First-principles data

Q: What does r2SCAN+rVV10 give for HCl adsorbed at a hydroxylated wurtzite ZnO(0001) surface bearing 5.6 OH in bridging sites per nm² (coverage 0.92 per nm², reacted: split into Cl (on Zn) and H (on O), 1 Cl-H bond opened) (remark: the slab has an unscreened polarization field)?
A: The nonlocal dispersion component of E_ads is -0.15 eV.

Q: What does r2SCAN+rVV10 give for GeH4 on the Ti-ended clean TiN(111) slab (coverage 1.08 per nm², reacted: split into GeH (on Ti) and 3 × H (on Ti), 3 Ge-H bonds opened) (remark: may include a change of the slab's magnetic state; the slab's magnetism is unchecked; the slab's magnetism is probably much exaggerated)?
A: The nonlocal dispersion component of E_ads is -0.28 eV.

Task: estimate the r2SCAN+rVV10 result for atomic N adsorbed on bare bixbyite In2O3(111) (surface coverage 0.56 /nm²) (remark: the gap nearly closes, so it's sensitive to the cell and method; a bond of the surface opens).
Answer: nonlocal dispersion component of E_ads -0.12 eV, adsorption ΔZPE 0.10 eV and highest harmonic vibrational frequency of the adsorbate 1454 1/cm